Compound, Symmetry, Theory, Remark, Result
Hf2S8SnTi, Cm, r2SCAN, -, directionally averaged hole effective mass (harmonic mean) 0.651 m_0
Cl3I3Sb2, P31m, LDA, -, directionally averaged hole effective mass (harmonic mean) 1.135 m_0
GeMgO3, C2/m, LDA, doubtful, directionally averaged hole effective mass (harmonic mean) 7.090 m_0
As8GeK4Na4Si3, C2, PBEsol, doubtful, directionally averaged hole effective mass (harmonic mean) 1.317 m_0
GeMg2O10SiSn2, Cm, PBE, doubtful, directionally averaged hole effective mass (harmonic mean) 2.988 m_0
AgAuK2O4, P-1, PBEsol, doubtful: the gap is so narrow that the bands may be inverted, directionally averaged hole effective mass (harmonic mean) 1.450 m_0
Al7P3SbAs3, P1, vdW-DF-cx, -, directionally averaged hole effective mass (harmonic mean) 0.337 m_0
Al5As3PSb, Cm, PBEsol, -, directionally averaged hole effective mass (harmonic mean) 0.330 m_0; energy relative to the composition-weighted average of Al5PAs4 and Al5PSb4 in their Imm2 forms 12.69 meV atom⁻¹